DFT-r2SCAN gives the (001) surface of SmPdSn (space group Pnma) (ending in Sm over PdSn) a vacuum work function of 3.16 eV.